Relaxed structures from a DFT study of interstitial O near the interface of Al2O3 on 4H-SiC(0001)

They can include metastable forms and reference structures, such as a clean host or a free molecule. Learned potentials proposed many of the starting structures, and made any amorphous part.

A periodic cell (Al50C75H4O82Si75), relaxed in r2SCAN:
286
Lattice="11.0974 0 0 -0.4268 11.0892 0 0.2194 0.2714 24.2736" pbc="T T T"
C 8.181 0.76 0.119
C 3.114 7.764 0.088
C 10.344 3.064 0.215
C 7.351 3.688 0.227
C 4.38 4.252 0.229
C 0.33 8.235 0.225
C 5.571 9.57 0.17
C 0.034 0.077 0.279
C 5.201 1.424 0.323
C 6.594 6.569 0.253
C 8.627 8.889 0.251
C 2.543 10.539 0.264
C 2.215 2.353 0.366
C 1.33 5.243 0.37
C 9.512 5.944 0.441
Si 6.502 0.197 0.807
Si 8.634 2.476 0.792
Si 4.965 5.913 0.82
Si 6.877 8.343 0.794
Si 0.468 1.823 0.861
Si 5.674 3.135 0.874
Si 7.813 5.38 0.919
Si 1.571 7.048 0.878
Si 3.879 9.277 0.865
Si 0.847 9.901 0.878
Si 8.99 10.649 0.854
Si 3.487 1.086 0.973
Si 2.68 4.043 1.001
Si 9.861 7.689 0.998
Si 10.749 4.713 1.06
C 6.483 0.252 2.728
C 8.621 2.482 2.731
C 4.768 6.169 2.702
C 6.91 8.4 2.713
C 3.886 9.173 2.749
C 3.482 1.037 2.821
C 0.503 1.773 2.765
C 5.637 3.212 2.774
C 2.636 3.998 2.847
C 7.761 5.424 2.804
C 1.747 6.949 2.774
C 0.918 9.906 2.772
C 9.027 10.633 2.756
C 10.737 4.709 2.889
C 9.876 7.678 2.853
Si 5.191 7.914 3.337
Si 1.766 0.534 3.414
Si 9.886 1.266 3.394
Si 6.919 1.979 3.382
Si 3.932 2.759 3.44
Si 9.02 4.192 3.444
Si 6.052 4.941 3.41
Si 3.055 5.731 3.401
Si 8.164 7.166 3.417
Si 2.188 8.671 3.404
Si 10.304 9.412 3.419
Si 7.325 10.121 3.382
Si 4.351 10.878 3.404
Si 0.928 3.479 3.459
Si 0.062 6.451 3.468
C 1.77 0.531 5.305
C 9.884 1.271 5.297
C 6.9 1.994 5.288
C 3.915 2.752 5.321
C 0.925 3.481 5.335
C 9.022 4.213 5.328
C 6.035 4.964 5.299
C 3.054 5.72 5.3
C 0.064 6.445 5.342
C 8.164 7.18 5.308
C 5.181 7.92 5.257
C 2.196 8.665 5.3
C 10.308 9.412 5.308
C 7.32 10.129 5.283
C 4.336 10.879 5.295
Si 6.47 0.272 5.918
Si 3.48 1.022 5.927
Si 0.492 1.757 5.941
Si 8.596 2.49 5.937
Si 5.627 3.237 5.928
Si 2.633 3.988 5.937
Si 7.743 5.456 5.934
Si 4.76 6.205 5.922
Si 1.774 6.942 5.943
Si 9.874 7.685 5.934
Si 6.883 8.412 5.92
Si 3.906 9.152 5.919
Si 0.918 9.895 5.933
Si 9.023 10.636 5.923
Si 10.733 4.714 5.952
C 6.456 0.275 7.804
C 3.476 1.026 7.81
C 0.492 1.758 7.824
C 8.586 2.498 7.824
C 5.625 3.249 7.813
C 2.629 3.986 7.823
C 10.731 4.717 7.833
C 7.748 5.467 7.814
C 4.76 6.206 7.814
C 1.772 6.934 7.828
C 9.874 7.689 7.81
C 6.879 8.416 7.81
C 3.9 9.156 7.816
C 0.92 9.888 7.818
C 9.017 10.641 7.808
Si 8.15 0.77 8.445
Si 5.188 1.521 8.431
Si 2.204 2.259 8.45
Si 10.296 2.984 8.447
Si 4.34 4.479 8.443
Si 8.586 8.915 8.444
Si 10.733 11.116 8.44
Si 7.325 3.758 8.462
Si 1.343 5.208 8.461
Si 9.452 5.97 8.451
Si 6.47 6.69 8.461
Si 3.477 7.433 8.458
Si 0.485 8.161 8.454
Si 5.605 9.643 8.464
Si 2.622 10.396 8.455
C 8.123 0.768 10.34
C 5.184 1.538 10.303
C 10.279 2.975 10.331
C 4.335 4.476 10.339
C 9.466 5.99 10.322
C 8.579 8.925 10.322
C 10.733 11.105 10.324
C 2.206 2.269 10.36
C 7.33 3.784 10.377
C 1.338 5.195 10.365
C 6.475 6.687 10.35
C 3.464 7.43 10.359
C 0.49 8.151 10.35
C 5.59 9.639 10.371
C 2.617 10.411 10.362
Si 0.483 1.75 10.912
Si 8.558 2.49 10.905
Si 5.627 3.255 10.928
Si 10.702 4.719 10.95
Si 9 10.645 10.914
Si 6.409 0.28 10.987
Si 3.495 1.055 10.965
Si 2.631 3.993 10.951
Si 7.798 5.526 11.041
Si 4.771 6.205 10.955
Si 1.759 6.908 10.971
Si 9.864 7.712 10.969
Si 6.879 8.409 11.002
Si 3.882 9.152 10.968
Si 0.912 9.872 10.955
H 0.515 1.703 12.387
H 4.736 6.177 12.447
O 10.603 4.68 12.535
O 9.068 10.739 12.549
O 6.175 0.327 12.615
O 3.633 1.152 12.643
O 8.426 2.434 12.565
O 5.608 3.198 12.6
O 2.77 4.018 12.633
O 1.834 6.865 12.637
O 9.75 7.898 12.623
O 6.912 8.271 12.601
O 3.748 9.247 12.622
O 0.884 9.682 12.601
O 8.03 5.681 12.677
Al 4.242 10.825 13.476
Al 4.005 2.92 13.569
Al 8.123 7.437 13.565
Al 9.555 1.079 13.743
Al 9.346 4.163 13.657
Al 1.993 8.499 13.684
Al 10.161 9.457 13.694
Al 6.903 2.391 13.765
Al 2.54 5.452 13.924
O 10.311 2.66 14.131
O 10.484 11.156 14.396
O 7.953 1.052 14.609
O 5.136 1.981 14.647
O 7.733 3.795 14.597
O 8.694 8.926 14.616
O 2.7 10.17 14.601
O 3.925 4.43 14.724
O 2.857 7.117 14.736
O 0.453 8.771 14.782
O 2.032 1.734 14.87
Al 1.094 11.108 14.865
Al 0.691 2.847 15.049
O 1.253 4.594 14.96
O 9.748 5.28 15.05
O 5.139 10.477 15.132
O 7.598 6.844 15.234
Al 7.918 5.165 15.733
Al 6.665 11.208 15.774
Al 0.123 5.537 15.976
Al 3.809 9.646 16.067
Al 8.126 8.407 16.216
Al 4.723 1.425 16.255
Al 4.423 4.441 16.412
Al 2.823 7.202 16.494
O 10.939 2.429 16.626
O 0.962 6.926 16.649
Al 0.347 8.654 16.61
O 0.573 10.724 16.604
O 6.215 4.417 16.75
O 4.515 8.033 16.815
O 6.382 1.411 16.9
O 2.297 8.924 16.863
O 7.347 10.04 16.886
O 3.463 11.157 17.026
O 4.024 2.824 17.128
O 9.675 8.486 17.152
O 8.86 5.092 17.319
O 3.237 5.574 17.27
Al 0.208 0.982 17.553
O 0.318 4.741 17.628
Al 6.833 2.986 17.693
Al 10.014 3.605 17.745
O 7.264 7.46 17.705
Al 1.901 10.494 17.847
O 8.51 2.652 18.082
Al 5.611 7.818 18.196
O 1.821 1.148 18.367
Al 1.844 5.222 18.407
Al 8.618 6.503 18.365
O 9.624 11.258 18.53
Al 3.243 2.181 18.573
O 0.539 9.122 18.596
Al 7.095 10.357 18.663
O 5.509 9.531 18.855
Al 9.849 9.116 18.985
O 10.608 2.658 19.23
O 2.345 3.613 19.205
Al 9.133 1.497 19.405
O 6.149 3.505 19.355
O 9.794 7.274 19.426
O 2.674 10.07 19.355
O 7.341 0.85 19.549
O 4.579 1.267 19.455
O 5.336 6.518 19.533
O 8.114 9.306 19.584
Al 4.296 10.559 19.609
O 1.659 6.477 19.68
O 8.11 5.535 19.773
Al 1.708 8.471 19.813
Al 6.448 5.157 19.959
Al 0.977 2.897 20.12
Al 5.919 2.089 20.451
O 3.285 8.183 20.607
Al 9.404 6.336 20.937
O 10.094 9.729 20.901
O 1.5 1.434 21.05
Al 4.354 6.951 21.039
O 9.625 1.183 21.195
O 0.649 4.243 21.188
Al 1.493 5.869 21.443
Al 8.448 9.198 21.392
O 1.236 9.335 21.409
O 4.498 10.412 21.384
Al 11.172 0.243 21.456
O 4.439 2.616 21.601
O 3.412 5.516 21.624
O 11.019 6.932 21.729
O 8.182 7.416 21.682
O 7.215 2.362 21.788
O 6.411 5.151 21.801
O 5.598 7.903 21.941
Al 2.916 9.575 21.884
O 7.222 10.39 21.95
O 9.238 4.743 22.032
Al 2.978 1.561 22.111
Al 8.27 0.954 22.375
Al 7.657 3.975 22.53
Al -0.022 8.606 22.534
Al 5.7 9.646 22.471
Al 4.003 4.119 22.631
Al 6.813 6.8 22.589
Al 10.835 4.238 22.744
O 2.735 11.108 23.015
O 2.982 8.391 23.082
O 9.306 9.126 23.104
O -0.092 11.334 23.126
O 2.6 2.915 23.169
O 1.206 5.308 23.226
H 5.396 1.735 23.503
H 9.757 6.282 23.627
O 4.164 6.957 24.133

A periodic cell (Al50C75H4O82Si75, charge +1, net moment 1 μB), relaxed in r2SCAN:
286
Lattice="11.0974 0 0 -0.4268 11.0892 0 0.2194 0.2714 24.2736" pbc="T T T"
C 8.17 0.759 0.118
C 10.335 3.064 0.215
C 7.337 3.691 0.225
C 4.358 4.272 0.225
C 6.578 6.572 0.246
C 0.351 8.231 0.208
C 8.633 8.885 0.25
C 5.556 9.564 0.163
C 2.532 10.536 0.221
C 0.025 0.079 0.277
C 5.188 1.432 0.315
C 2.203 2.352 0.361
C 1.329 5.242 0.362
C 9.503 5.945 0.434
Si 6.494 0.207 0.81
Si 8.623 2.477 0.795
Si 4.972 5.903 0.847
Si 6.876 8.343 0.798
Si 0.457 1.823 0.866
Si 5.662 3.144 0.873
Si 7.804 5.379 0.918
Si 1.538 7.031 0.89
Si 3.875 9.332 0.88
Si 0.84 9.91 0.871
Si 8.982 10.651 0.854
Si 3.477 1.089 0.964
Si 2.669 4.034 1.009
Si 9.861 7.682 0.999
Si 10.735 4.708 1.06
C 6.476 0.253 2.725
C 8.615 2.484 2.729
C 4.763 6.17 2.705
C 6.907 8.401 2.711
C 3.877 9.171 2.738
C 3.475 1.034 2.811
C 0.497 1.776 2.765
C 5.629 3.214 2.77
C 2.63 3.997 2.848
C 7.757 5.427 2.8
C 1.758 6.955 2.757
C 9.877 7.68 2.848
C 0.914 9.908 2.762
C 9.022 10.635 2.753
C 10.735 4.712 2.885
Si 5.192 7.916 3.342
Si 1.759 0.537 3.416
Si 9.879 1.269 3.397
Si 6.914 1.982 3.385
Si 3.927 2.757 3.442
Si 9.016 4.193 3.447
Si 6.053 4.939 3.417
Si 3.056 5.726 3.408
Si 8.162 7.167 3.42
Si 2.18 8.679 3.408
Si 10.299 9.417 3.42
Si 7.322 10.125 3.385
Si 4.347 10.887 3.407
Si 0.922 3.479 3.465
Si 0.056 6.45 3.468
C 1.767 0.532 5.303
C 9.881 1.273 5.296
C 6.896 1.996 5.286
C 3.912 2.751 5.319
C 0.922 3.483 5.335
C 9.02 4.215 5.327
C 6.033 4.965 5.3
C 3.052 5.721 5.298
C 0.066 6.448 5.336
C 8.163 7.182 5.306
C 5.179 7.923 5.254
C 2.194 8.666 5.296
C 10.307 9.414 5.304
C 7.318 10.132 5.281
C 4.332 10.879 5.292
Si 6.468 0.274 5.922
Si 3.476 1.022 5.931
Si 0.489 1.758 5.944
Si 8.594 2.492 5.94
Si 5.624 3.238 5.932
Si 2.63 3.988 5.941
Si 7.742 5.458 5.939
Si 4.759 6.206 5.926
Si 1.774 6.944 5.948
Si 9.873 7.688 5.936
Si 6.883 8.414 5.923
Si 3.904 9.154 5.923
Si 0.916 9.897 5.936
Si 9.02 10.639 5.927
Si 10.731 4.715 5.955
C 6.454 0.276 7.805
C 3.476 1.027 7.811
C 0.491 1.76 7.824
C 8.585 2.5 7.824
C 5.623 3.25 7.814
C 2.629 3.988 7.822
C 10.73 4.719 7.832
C 7.747 5.469 7.814
C 4.759 6.209 7.814
C 1.771 6.936 7.828
C 9.875 7.691 7.809
C 6.878 8.418 7.811
C 3.899 9.158 7.816
C 0.919 9.889 7.817
C 9.016 10.642 7.808
Si 8.149 0.771 8.45
Si 5.187 1.522 8.436
Si 10.295 2.986 8.45
Si 4.339 4.481 8.446
Si 8.586 8.917 8.447
Si 10.732 11.117 8.443
Si 2.203 2.26 8.453
Si 7.325 3.76 8.465
Si 1.343 5.21 8.464
Si 9.451 5.972 8.454
Si 6.47 6.692 8.465
Si 3.476 7.435 8.462
Si 0.484 8.163 8.458
Si 5.604 9.644 8.469
Si 2.621 10.398 8.459
C 8.124 0.77 10.344
C 5.184 1.54 10.307
C 10.28 2.977 10.331
C 4.336 4.478 10.339
C 9.467 5.992 10.323
C 8.58 8.928 10.325
C 10.734 11.107 10.325
C 2.207 2.27 10.361
C 7.331 3.786 10.377
C 1.339 5.196 10.365
C 6.475 6.69 10.352
C 3.465 7.432 10.361
C 0.492 8.154 10.352
C 5.589 9.64 10.375
C 2.617 10.414 10.365
Si 0.484 1.752 10.915
Si 8.56 2.493 10.908
Si 5.63 3.258 10.928
Si 9.003 10.648 10.919
Si 6.409 0.28 10.993
Si 3.495 1.058 10.97
Si 2.632 3.994 10.952
Si 10.703 4.72 10.951
Si 7.798 5.529 11.043
Si 4.772 6.207 10.958
Si 1.76 6.91 10.973
Si 9.866 7.714 10.971
Si 6.88 8.411 11.006
Si 3.881 9.154 10.975
Si 0.913 9.874 10.96
H 0.517 1.703 12.39
H 4.737 6.179 12.449
O 10.606 4.681 12.535
O 6.173 0.323 12.622
O 3.632 1.155 12.649
O 8.43 2.442 12.568
O 5.615 3.2 12.6
O 2.773 4.018 12.632
O 1.839 6.867 12.639
O 9.757 7.9 12.625
O 6.916 8.277 12.605
O 3.738 9.253 12.632
O 0.888 9.685 12.607
O 9.081 10.743 12.553
O 8.03 5.687 12.678
Al 4.239 10.834 13.487
Al 4.017 2.928 13.567
Al 8.129 7.439 13.566
Al 9.352 4.157 13.658
Al 2.01 8.501 13.684
Al 10.172 9.459 13.695
Al 9.563 1.077 13.752
Al 6.908 2.395 13.768
Al 2.544 5.453 13.921
O 10.321 2.657 14.133
O 10.484 11.151 14.419
O 7.958 1.055 14.611
O 7.739 3.796 14.602
O 8.707 8.927 14.618
O 2.71 10.167 14.633
O 5.14 1.988 14.651
O 3.931 4.437 14.719
O 2.859 7.119 14.739
O 0.473 8.784 14.793
O 2.034 1.715 14.899
Al 1.094 11.09 14.886
O 1.261 4.589 14.961
O 9.754 5.281 15.049
Al 0.7 2.84 15.053
O 7.606 6.85 15.239
O 5.127 10.513 15.165
Al 7.926 5.17 15.729
Al 6.676 11.218 15.781
Al 0.131 5.537 15.967
Al 3.811 9.647 16.096
Al 8.139 8.412 16.215
Al 4.724 1.397 16.252
Al 4.43 4.434 16.404
Al 2.837 7.196 16.494
O 10.938 2.424 16.629
Al 0.362 8.655 16.614
O 0.588 10.706 16.632
O 0.972 6.925 16.655
O 6.216 4.421 16.751
O 4.532 8.026 16.799
O 6.382 1.407 16.907
O 2.319 8.914 16.928
O 7.364 10.046 16.888
O 4.027 2.814 17.113
O 3.476 11.141 17.099
O 9.69 8.49 17.16
O 8.864 5.097 17.319
O 3.244 5.57 17.273
Al 0.21 0.976 17.546
O 0.318 4.737 17.62
Al 6.831 2.985 17.679
Al 10.009 3.605 17.734
O 7.284 7.475 17.71
Al 1.892 10.485 17.917
O 8.507 2.647 18.065
Al 5.623 7.816 18.178
O 1.81 1.161 18.382
Al 1.845 5.209 18.388
Al 8.641 6.516 18.357
O 9.638 11.257 18.546
Al 3.244 2.186 18.556
O 0.555 9.118 18.618
Al 7.099 10.357 18.66
O 5.509 9.532 18.837
Al 9.858 9.131 18.98
O 10.59 2.671 19.235
O 2.348 3.615 19.202
Al 9.123 1.506 19.392
O 6.163 3.502 19.351
O 9.799 7.292 19.438
O 4.582 1.29 19.45
O 5.362 6.5 19.507
O 2.635 10.144 19.489
O 7.339 0.847 19.553
O 8.131 9.327 19.596
Al 4.304 10.587 19.57
O 1.638 6.449 19.684
O 8.131 5.536 19.765
Al 1.697 8.379 19.8
Al 6.471 5.148 19.939
Al 0.975 2.885 20.097
Al 5.914 2.093 20.443
O 3.337 8.164 20.505
Al 9.389 6.323 20.93
O 10.126 9.748 20.936
Al 4.377 6.928 20.988
O 1.475 1.429 21.052
O 9.59 1.208 21.2
O 0.651 4.213 21.197
Al 1.47 5.836 21.435
O 1.26 9.123 21.425
Al 8.459 9.203 21.391
O 4.526 10.412 21.354
Al 11.12 0.296 21.469
O 4.422 2.623 21.597
O 3.404 5.534 21.632
O 10.978 6.869 21.749
O 8.181 7.419 21.68
Al 2.922 9.582 21.741
O 7.183 2.357 21.799
O 6.409 5.15 21.787
O 5.587 7.888 21.939
O 9.22 4.722 22.033
O 7.228 10.38 21.965
Al 2.962 1.56 22.095
Al 8.239 0.957 22.374
Al 7.641 3.968 22.527
Al -0.054 8.566 22.511
Al 5.697 9.639 22.452
Al 3.988 4.117 22.619
Al 6.814 6.793 22.575
Al 10.817 4.227 22.737
O 3.104 8.456 23.038
O 2.726 11.087 22.977
O 0.337 0.258 23.128
O 9.31 9.114 23.11
O 2.592 2.907 23.17
O 1.209 5.298 23.23
H 5.387 1.739 23.495
H 9.75 6.277 23.62
O 4.189 7.005 24.135
C 3.376 8.042 24.253

A periodic cell (Al50C75H4O82Si75, charge +1, net moment 1 μB), relaxed in r2SCAN:
286
Lattice="11.0974 0 0 -0.4268 11.0892 0 0.2194 0.2714 24.2736" pbc="T T T"
C 8.15 0.792 0.118
C 10.253 3.026 0.227
C 7.274 3.739 0.21
C 4.241 4.464 0.178
C 6.508 6.674 0.171
C 0.336 8.202 0.235
C 5.61 9.679 0.174
C 2.546 10.498 0.177
C 0.032 0.082 0.297
C 5.145 1.524 0.304
C 8.638 8.921 0.259
C 2.18 2.346 0.36
C 1.146 5.115 0.427
C 9.422 5.96 0.435
Si 6.479 0.285 0.806
Si 8.555 2.494 0.795
Si 5.577 3.265 0.846
Si 4.857 6.135 0.75
Si 6.873 8.434 0.78
Si 3.453 1.084 0.948
Si 0.423 1.828 0.887
Si 7.711 5.432 0.897
Si 1.403 6.887 0.878
Si 3.947 9.345 0.86
Si 0.842 9.888 0.86
Si 8.971 10.684 0.856
Si 2.585 4.05 1.017
Si 9.824 7.696 1.007
Si 10.592 4.656 1.075
C 6.441 0.302 2.725
C 8.561 2.516 2.73
C 5.568 3.268 2.747
C 4.702 6.246 2.656
C 1.717 6.959 2.731
C 6.881 8.44 2.703
C 3.853 9.198 2.721
C 3.44 1.051 2.799
C 0.462 1.802 2.779
C 7.695 5.471 2.783
C 0.889 9.924 2.753
C 8.996 10.668 2.754
C 2.587 4.018 2.851
C 10.668 4.725 2.898
C 9.839 7.701 2.852
Si 5.163 7.961 3.337
Si 1.728 0.555 3.411
Si 9.838 1.302 3.399
Si 6.861 2.026 3.377
Si 3.882 2.781 3.432
Si 5.99 4.991 3.383
Si 3.015 5.753 3.393
Si 8.122 7.202 3.417
Si 2.152 8.691 3.381
Si 10.271 9.44 3.414
Si 7.29 10.165 3.378
Si 4.315 10.914 3.398
Si 0.876 3.505 3.47
Si 8.952 4.225 3.45
Si 0.012 6.466 3.464
C 1.738 0.553 5.298
C 9.847 1.302 5.297
C 6.857 2.03 5.281
C 3.878 2.772 5.312
C 0.888 3.508 5.338
C 8.975 4.244 5.329
C 5.99 5 5.279
C 3.024 5.745 5.287
C 0.037 6.47 5.332
C 8.131 7.209 5.304
C 5.153 7.951 5.25
C 2.168 8.683 5.279
C 10.279 9.439 5.3
C 7.289 10.162 5.278
C 4.302 10.902 5.285
Si 6.438 0.302 5.917
Si 3.448 1.044 5.926
Si 0.459 1.781 5.941
Si 8.556 2.519 5.939
Si 5.588 3.269 5.923
Si 2.6 4.012 5.936
Si 7.702 5.488 5.934
Si 4.727 6.235 5.921
Si 1.746 6.965 5.939
Si 9.844 7.712 5.932
Si 6.855 8.444 5.922
Si 3.876 9.177 5.915
Si 0.891 9.916 5.927
Si 8.992 10.665 5.924
Si 10.696 4.739 5.952
C 6.433 0.299 7.804
C 3.454 1.047 7.808
C 0.47 1.779 7.821
C 8.559 2.521 7.824
C 5.599 3.275 7.809
C 2.606 4.009 7.819
C 10.704 4.74 7.829
C 7.719 5.492 7.812
C 4.735 6.232 7.811
C 1.75 6.955 7.823
C 9.852 7.711 7.807
C 6.856 8.442 7.811
C 3.877 9.179 7.813
C 0.9 9.907 7.811
C 8.995 10.663 7.808
Si 5.166 1.544 8.433
Si 2.183 2.28 8.448
Si 10.274 3.004 8.445
Si 4.317 4.503 8.445
Si 8.565 8.937 8.448
Si 10.714 11.135 8.439
Si 8.129 0.791 8.452
Si 7.301 3.782 8.464
Si 1.32 5.229 8.461
Si 9.427 5.991 8.451
Si 6.446 6.717 8.465
Si 3.454 7.457 8.459
Si 0.465 8.182 8.453
Si 5.582 9.667 8.469
Si 2.601 10.417 8.455
C 5.172 1.556 10.307
C 10.267 2.991 10.324
C 4.324 4.495 10.341
C 9.451 6.006 10.322
C 0.48 8.17 10.348
C 8.568 8.944 10.328
C 10.725 11.121 10.321
C 8.114 0.785 10.352
C 2.194 2.285 10.358
C 7.318 3.803 10.378
C 1.324 5.211 10.367
C 6.458 6.712 10.353
C 3.45 7.452 10.361
C 5.576 9.659 10.383
C 2.605 10.429 10.364
Si 0.472 1.766 10.909
Si 8.552 2.51 10.909
Si 5.62 3.273 10.931
Si 10.686 4.732 10.949
Si 8.999 10.661 10.923
Si 6.398 0.298 10.997
Si 3.482 1.071 10.968
Si 2.621 4.007 10.952
Si 7.781 5.549 11.046
Si 4.757 6.226 10.957
Si 1.747 6.924 10.972
Si 9.857 7.726 10.966
Si 6.871 8.429 11.016
Si 3.868 9.174 10.978
Si 0.903 9.889 10.959
H 0.509 1.713 12.384
H 4.72 6.198 12.449
O 10.586 4.67 12.534
O 6.178 0.347 12.633
O 3.623 1.162 12.648
O 8.443 2.461 12.572
O 5.618 3.195 12.604
O 2.777 4.014 12.632
O 1.845 6.877 12.637
O 9.769 7.9 12.62
O 6.926 8.303 12.617
O 3.727 9.274 12.643
O 0.895 9.695 12.61
O 9.111 10.744 12.56
O 8 5.718 12.676
Al 4.245 10.868 13.521
Al 4.031 2.911 13.563
Al 8.135 7.435 13.567
Al 9.37 4.096 13.668
Al 2.068 8.494 13.669
Al 10.208 9.444 13.687
Al 9.594 1.04 13.781
Al 6.918 2.361 13.758
Al 2.567 5.428 13.923
O 10.351 2.618 14.144
O 10.495 11.114 14.471
O 7.98 1.031 14.611
O 5.132 1.929 14.639
O 7.751 3.77 14.603
O 8.756 8.905 14.625
O 3.955 4.407 14.715
O 2.889 7.091 14.735
O 2.765 10.159 14.685
O 0.545 8.804 14.792
O 2.046 1.645 14.936
Al 1.112 11.017 14.93
O 1.289 4.546 14.958
Al 0.732 2.79 15.067
O 9.779 5.23 15.053
O 5.148 10.529 15.227
O 7.654 6.836 15.255
Al 7.958 5.145 15.729
Al 6.731 11.203 15.814
Al 0.159 5.497 15.96
Al 3.852 9.606 16.148
Al 8.216 8.401 16.23
Al 4.76 1.313 16.256
Al 4.46 4.381 16.399
Al 2.881 7.149 16.494
O 10.976 2.37 16.641
O 1.001 6.895 16.632
Al 0.437 8.633 16.603
O 0.653 10.624 16.697
O 6.241 4.382 16.757
O 4.586 7.973 16.763
O 6.414 1.386 16.905
O 7.456 10.034 16.899
O 2.375 8.858 16.996
O 4.038 2.755 17.075
O 9.782 8.488 17.178
O 3.557 11.06 17.235
O 8.893 5.065 17.325
O 3.265 5.519 17.268
Al 0.267 0.923 17.553
O 0.348 4.694 17.607
Al 6.869 2.946 17.683
Al 10.038 3.56 17.733
O 7.364 7.483 17.724
O 8.548 2.592 18.041
Al 5.673 7.775 18.147
Al 1.928 10.411 18.07
O 1.848 1.126 18.398
Al 1.878 5.13 18.383
Al 8.707 6.493 18.358
Al 3.28 2.155 18.539
O 9.731 11.202 18.586
O 0.671 9.068 18.735
Al 7.179 10.283 18.686
O 5.569 9.497 18.788
Al 9.951 9.095 18.997
O 10.606 2.64 19.244
O 2.378 3.565 19.196
O 4.653 1.341 19.406
Al 9.156 1.451 19.387
O 6.238 3.466 19.355
O 5.407 6.398 19.397
O 9.892 7.247 19.432
O 7.408 0.779 19.53
Al 4.393 10.642 19.481
O 8.253 9.304 19.645
O 1.634 6.312 19.718
O 2.682 10.293 19.715
O 8.191 5.529 19.765
Al 6.538 5.109 19.908
Al 1.681 8.128 19.879
Al 1.004 2.828 20.087
O 3.439 8.116 20.265
Al 5.906 2.097 20.475
Al 9.459 6.265 20.925
Al 4.457 6.895 20.866
O 1.485 1.386 21.044
O 10.298 9.676 21.026
O 9.59 1.141 21.206
O 0.685 4.128 21.218
O 4.674 10.462 21.252
Al 8.541 9.18 21.441
Al 11.134 0.293 21.506
Al 1.484 5.752 21.499
Al 3.064 9.581 21.534
O 4.408 2.628 21.587
O 3.425 5.556 21.611
O 1.49 8.77 21.578
O 8.34 7.384 21.731
O 5.792 7.818 21.67
O 7.181 2.315 21.803
O 6.464 5.12 21.751
O 11.014 6.784 21.767
O 9.239 4.648 22.017
O 7.265 10.308 21.992
Al 2.966 1.511 22.088
Al 8.219 0.899 22.373
Al 5.673 9.565 22.439
Al 7.649 3.93 22.516
Al 6.899 6.77 22.498
Al -0.002 8.491 22.531
Al 3.941 4.119 22.603
Al 10.81 4.126 22.736
O 3.996 8.647 22.872
O 2.765 11.013 22.922
O 9.362 9.161 23.14
O 0.401 0.383 23.151
O 2.601 2.863 23.17
O 1.169 5.18 23.266
H 5.355 1.783 23.483
H 9.706 6.267 23.621
O 2.873 7.197 24.05
C 3.864 8.063 24.085
